## CsBaBi2Nb3O12 in R32, No. 155
DFT-r2SCAN results
volume per atom: 18.3 Å3/atom

## Hg2Zn in P6_3/mmc, No. 194
r2SCAN+rVV10 results
volume per atom: 20.9 Å3/atom

## NaMg15Hf15MoB64 in P6/mmm, No. 191
DFT-PBEsol results
volume per atom: 9.7 Å3/atom

## Al4GeSb2Te in I-42m, No. 121
r2SCAN+rVV10 results
volume per atom: 27.9 Å3/atom